Computed values

| Crystal | Symmetry | Theory | Net magnetic moment [μB/atom] |
|---|---|---|---|
| LiWN2 | P63/mmc | DFT-PBE | 0.00 |
| CsRbO | C2/m | vdW-DF-cx | 0.00 |
| La2CoRuO6 | R-3 | r2SCAN+U | 0.10 |
| KCa2(HPO4)(H2PO4)3·2H2O | P1 | DFT (r2SCAN) | 0.00 |
| KNaPd2H6 | Fm-3m | DFT (r2SCAN) | 0.00 |
| Tl2Cd3Te4 | P42/nnm | DFT-PBEsol | 0.00 |
| NaLiBa2F6 | Fm-3m | DFT (r2SCAN) | 0.00 |
| orthorhombic K3SbS4 | - | DFT (r2SCAN) | 0.00 |
| BaLaFeTiO6 | F-43m | r2SCAN+U | 0.00 |
| Rb2Zn2O3 | C2/m | DFT (r2SCAN) | 0.00 |
| MnGeO4 | Pnc2 | DFT (r2SCAN) | 0.00 |
| LiSr2Be2N3 | C2/c | r2SCAN+rVV10 | 0.00 |
| Mg7Sn2S11 | Immm | DFT (r2SCAN) | 0.00 |
| Be2(HSO4)2(SO4) | P1 | DFT-PBE | 0.00 |
| Si2BON3 | R32 | DFT (r2SCAN) | 0.00 |
| CsCu2I2Br | Cmcm | DFT (r2SCAN) | 0.00 |